Calculated properties

Mn2AlC [P6_3/mmc]
functional: r²SCAN
volume: 11.3 Å³/atom

Tb12Re5C15 [P-62m]
functional: r²SCAN
volume: 16.0 Å³/atom

Mn3Pd4Ag [Pmmm]
functional: r²SCAN
volume: 15.1 Å³/atom

YCr2Si2C [P4/mmm]
functional: r²SCAN
volume: 13.9 Å³/atom